[r2SCAN+rVV10] α-cristobalite SiO2(101) surface with 2.4 OSi(CH3)3 and 2.4 OH groups per nm², C atom (in a molecule with no bond to the surface; bonded to 2 H, N and C; one of 4 alike) of intact adsorbed Hf(NEtMe)4, adsorbed at a surface density of 0.61 × 10¹⁴ per cm² (remark: one of several forms of this termination): min. C-H bond distance = 1.09 Å, largest bond length d(C–H) = 1.10 Å, bond distance R(C–N) = 1.45 Å, carbon–carbon bond length = 1.53 Å, z − z(top heavy atom of the adsorbate-free surface) = 4.3 Å
[ωB97M-V/SMD//B3LYP-D4] aqueous cleavage of the Si-O bond of Si(OH)2-O in the ring Si(OH)2O(SiH2O)4 (a cluster model of SiO2) by HF with H3PO4, 3 additional explicit water molecules, 1 M preassociated etchant, associative pathway (remark: this method missed its lab check): product complex (PC) electronic energy relative to infinitely separated reactants = -64.3 kJ/mol
[DFT-r2SCAN] elemental ruthenium (Ru) (P63/mmc), H_i–S_Ru defect pair, pair at 2.17 Å in a cell of 96 lattice sites, no bridging host atoms, 3 Ru in the first shell of H (remark: not checked against measurements): binding energy of the complex (positive if association is favoured) = 0.061 eV
[HSE06-D3(BJ)//r2SCAN+rVV10] germanium (100)-(2×1) surface, dimer dangling bonds each saturated by one H, reaction Ge-H* + Ti(OiPr)4 → Ge-OiPr* + TiH(OiPr)3 (ligand's swap with surface hydrogen), 1.28 nm² simulation cell (remark: not checked against measurements; crowded by its periodic images): transition-state energy relative to the adsorbed state = 1.31 eV, transition-state energy relative to the separated reactants = 0.33 eV, reverse reaction barrier relative to the adsorbed product state = 0.12 eV
[HSE06 ΔSCF on r2SCAN geometries] amorphous oxide of Ga and Zn in the atomic ratio 2:1, O atom (neighbours Ga at 1.80 Å (which has 4 O), Ga at 1.85 Å (3 O), Zn at 1.91 Å (4 O); 2.83 Å from the defect) at an O vacancy holding two H (charge 0; as two H on metals; the missing O was bonded to 3 Ga; nearest metals Ga at 1.8 Å, Ga at 2.1 Å, Ga at 2.2 Å, Zn at 3.4 Å and Ga at 3.5 Å) (remark: not checked against measurements; a learned potential made the glass): O 1s core-level binding energy shift relative to the O average in the defect-free film = -0.43 eV
[DFT-PBEsol] an α-In2Se3-type monolayer of Al2Se3 in its polar form, the polar form is taken with its fourfold metal below and sixfold above, in an applied vertical field D/ε0, positive upward, atoms held fixed (remark: not checked against measurements): perpendicular electronic 2D polarizability α2D/ε_0 (slope of potential step vs. external field) = 7.99 Å
[PBEsol on r2SCAN geometries] hafnium(IV) oxide (HfO2), struck Hf lattice atom, baddeleyite-type P2_1/c (a < b < c, β = 99°), 7-fold coordinated by O, 192 atoms, T = 0 K, PKA direction [-1 0.71 -0.52], 22° from the direction toward a bonded neighbour, passing 0.8 Å from the O atom 4.9 Å ahead, one run at E_PKA = 32.6 eV (remark: not checked against measurements): stored energy of the relaxed damage = 4.76 eV
[LAK with a full core hole on r2SCAN geometries] amorphous In-Zn oxide (In:Zn = 2:1), O atom (neighbours In at 2.09 Å (which has 4 O), In at 2.17 Å (6 O), In at 2.24 Å (6 O), In at 2.31 Å (6 O)), defect-free, quenched sample 1, 1 eV broadening, energy scale calibrated to ZnO's measured peak (remark: such values missed their lab check; a learned potential made the glass): rising-edge energy at 0.25 Mb in the O K-edge absorption spectrum = 531.40 eV, intensity-weighted mean energy of the O K-edge absorption (528–548 eV) = 538.16 eV, O K-edge XAS peak position (1st of 2 peaks) = 533.3 eV, photon energy of O K-edge absorption peak 2 of 2 = 537.7 eV
[LAK on r2SCAN geometries] amorphous oxide of In and Zn in the atomic ratio 1:2, In atom (bonded to 5 O; 3.53 Å from the defect) at an O vacancy holding one H (charge +1; as H on metal; the missing O was bonded to 1 In and 3 Zn; nearest metals Zn at 1.9 Å, Zn at 2.0 Å, In at 2.3 Å, Zn at 2.6 Å and Zn at 3.4 Å) (remark: such values missed their lab check, which had only other elements; a learned potential made the glass): QCC C_Q for In-115 = -103 MHz
[r2SCAN+rVV10//rev-vdW-DF2] the reaction HfNF2* → HfF2* + N* on Hf/N-terminated HfN(100) (remark: this method puts whole depositions too far uphill): reaction energy at infinite separation of the adsorbed species = 2.23 eV
[DFT-HSE06] interstitial O near the interface of HfO2/SiO2 on Si(001), 0.8 Å into the Si from interface 1, the upper (001) face of Si against SiO2, bonded to 2 Si at charge 0, bonded to 2 Si at charge -2, Fermi level at the VBM of Si, against O2 molecules (remark: one site in one model; the defect moves or rebonds away from this site; not converged with the cell's size; not checked against measurements): E_f (q = 0) = -3.76 eV
[ωB97M-V/SMD//B3LYP-D4 with 12 explicit outer waters] aqueous [Pd(CH2N5)(CH3N5)(OH)(H2O)], square planar, singlet, ligand bound by 2 ring N, protonated at ring N; ligand, in any protonation state: 5-aminotetrazolate: total IAO charge on the outer water molecules = 0.00 e
[rev-vdW-DF2//r2SCAN+rVV10] fluorinated α-Al2O3(0001), with 15.3 bridging F per nm², after adsorbing 5.8 HF per nm², removal of one surface atom as H2O(g), 1.37 nm² cell (remark: not checked against measurements; a rebuilt layer, which a real surface needn't reach; an upper bound): lowest-energy removal cost among the sites examined, any ligands taken off the surface = 1.69 eV
[PBEsol ΔSCF on HSE06 geometries] heteroepitaxial Si0.5Ge0.5 on Si(001) constrained to the substrate's in-plane lattice constant, Ge atom (bonded to 3 Si at 2.37 to 2.41 Å and 1 Ge at 2.44 Å; 3.8 Å from the defect's centre; 4.9 Å into the Si0.5Ge0.5 from the interface) at a Ge vacancy (charge -1; spin moment 1 μB; 2.1 Å into the Si0.5Ge0.5 from the interface) in a stack (remark: atoms' shifts narrowly missed their lab check; one small model of the interface; the mean of any spin-split line): Ge 2p binding energy shift with respect to the same atom without the defect = -0.28 eV
[RPBE//rev-vdW-DF2] CH2CH(CH2)O* + O* → CH2CH(CH)O* + OH* step on the (111) surface of Pt (remark: not checked against measurements): reaction energy at infinite separation of the adsorbed species = 0.57 eV
[LAK on r2SCAN geometries] amorphous Ga-Zn oxide (Ga:Zn = 1:2), O atom (bonded to 3 Zn; 3.93 Å from the defect) at interstitial H (charge -1; as a hydroxyl; nearest metals Zn at 2.3 Å, Zn at 2.4 Å, Zn at 2.4 Å, Zn at 2.7 Å and Ga at 2.9 Å) (remark: such values missed their lab check; a learned potential made the glass; it may ionize in a larger cell; metals trap two of the electrons, and in HSE06 such forms are almost never as stable as charge +1; includes a lasting rearrangement of the glass): ¹⁷O quadrupolar coupling constant C_Q = 1.87 MHz
[DFT-HSE06] 4H-carborundum, complex formed by a Be dopant on a Si site and a Sc dopant on a Si site, 4H polytype, charge -2, spin 1/2, on the hexagonal site of Si and the quasi-cubic site of Si, about Cs symmetry, nucleus: C with 3 Si at 1.87 to 1.88 Å, 1 Be at 1.92 Å and 1 Sc at 2.79 Å, 3.2 Å from the atom with the most spin: carbon-13 contact hyperfine coupling = 4.80 MHz, ¹³C anisotropic hyperfine parameter b (A∥ = a + 2b) = 2.26 MHz, N↑ − N↓ in the atom's Voronoi cell = 0.021 electrons, s-orbital spin population in the atom's PAW sphere = 0.001 electrons, PAW-sphere p spin population of the atom = 0.012 electrons
[LAK ΔSCF on r2SCAN geometries] amorphous oxide of In and Ga in the atomic ratio 3:1, In atom (with a share of the trapped electrons; neighbours O at 2.06, 2.08, 2.20 and 2.24 Å; nearest metal In at 3.01 Å; 1.96 Å from the defect) at an O vacancy (charge 0; the missing O was bonded to 3 In and 1 Ga; nearest metals In at 1.7 Å, In at 2.0 Å, Ga at 2.4 Å, In at 2.7 Å and In at 3.6 Å) (remark: not checked against measurements; a learned potential made the glass): In 3d core-level binding energy shift relative to the In average in the defect-free film = -0.45 eV
[RPBE on r2SCAN geometries] titanium disilicide (TiSi2) (Cmcm), Zn dopant on a Si site, most stable of the symmetry-inequivalent sites, chemical-potential limits from the pure elements or the onset of spontaneous vacancies, other compounds neglected (remark: not checked against measurements): solution energy of Zn under Ti-rich conditions, relative to bulk Zn = -0.56 eV, solution energy of Zn under Si-rich conditions, relative to bulk Zn = 0.12 eV
[rev-vdW-DF2] the reaction SiF3I* → SiF3* + I* on Si-terminated ZrSi2(021) (axes c < a < b) (remark: not checked against measurements): reaction energy at infinite separation of the adsorbed species = -1.77 eV
[r2SCAN+rVV10] short-circuited RuO2(100)/Pca2_1-Hf0.5Zr0.5O2(001)/RuO2(100) heterostructure with each electrode terminated by its O plane, 8 cation planes thick, ordered alloy, rutile RuO2 strained to fit the film, abrupt single-domain model, polarization counted from cubic fluorite, with 1/2 O removed and 1/2 F added for each outermost cation at its top interface, polarized away from the top interface, at the interface that the polarization points toward (remark: not checked against measurements; the film reconstructed here): N_contacts/A for O(film)–Ru(electrode) = 7.6 per nm², smallest interatomic separation between film-side O and electrode-side Ru = 1.86 Å, average O(film)–Ru(electrode) contact distance = 2.01 Å, N_contacts/A for Zr(film)–O(electrode) = 6.3 per nm², smallest interatomic separation between film-side Zr and electrode-side O = 2.03 Å, average Zr(film)–O(electrode) contact distance = 2.18 Å
[LAK on r2SCAN geometries] amorphous In2O3, O atom (bonded to 4 In; 3.15 Å from the defect) at interstitial H (charge -1; as a hydroxyl; nearest metals In at 2.4 Å, In at 2.6 Å, In at 2.6 Å, In at 2.9 Å and In at 2.9 Å) (remark: such values missed their lab check; a learned potential made the glass; it may ionize in a larger cell; metals trap two of the electrons, and in HSE06 such forms are almost never as stable as charge +1; includes a lasting rearrangement of the glass): ¹⁷O quadrupolar coupling constant C_Q = -2.33 MHz
[DFT-r2SCAN] columbium (Nb) (Im-3m), one boron atom captured by a single vacancy, exposed to B2H6 and H2 at 1 bar each, equilibrium vacancy population, compound formation suppressed (remark: not checked against measurements; beyond the dilute limit, so only a formal value): log10 of the boron solubility (atoms per host atom) at 800 °C = 1.6
[LAK with a full core hole on r2SCAN geometries] amorphous In-Zn oxide (In:Zn = 1:1), O atom (neighbours In at 2.14 Å (which has 5 O), In at 2.15 Å (4 O), In at 2.16 Å (4 O); 1.53 Å from the defect) at an O vacancy (charge +2; the missing O was bonded to 4 In; nearest metals In at 1.7 Å, In at 2.5 Å, In at 2.7 Å, In at 2.7 Å and Zn at 3.5 Å), 1 eV broadening, energy scale calibrated to ZnO's measured peak (remark: such values missed their lab check; a learned potential made the glass; the structure isn't a minimum in HSE06): rising-edge energy at 0.25 Mb in the O K-edge absorption spectrum = 531.00 eV, intensity-weighted mean energy of the O K-edge absorption (528–548 eV) = 537.97 eV, O K-edge XAS peak position (1st of 2 peaks) = 532.1 eV, photon energy of O K-edge absorption peak 2 of 2 = 537.9 eV